otherwise H-covered Si(001)-2×1, with its top layer of Ge, band of the symmetric Ge-B stretch of BH2 bonded to two Ge (one mode per cell) at the reacting site after the step B2H6(g) → BH3* + BH3(g) (at the two atoms of one dimer (bare Ge and bare Ge)), cell area 2.4 nm²
functional: GGA-PBEsol
remark: not checked against measurements; the product may have lower forms; rough, from few k-points
sum of the two in-plane components of the infrared intensity per cell: 0.5 km/mol

amorphous SiO2 surface with 4.1 OH groups per nm², band of the umbrella of CH3 bonded to N (mixed with the antisymmetric deformation of CH3 bonded to N; 4 modes per cell) at the reacting site before the step O-H* + O-Hf(C5H5)(NMe2)2* → (O)2Hf(C5H5)(NMe2)* + HNMe2 (earlier: HfCp(NMe2)3 binds at O-H and loses NMe2 as HNMe2), cell area 1.5 nm²
functional: GGA-PBEsol
remark: not checked against measurements; one small patch, and a learned potential made the glass
infrared intensity I⊥ (per cell, field perpendicular to the surface plane): 4.3 km/mol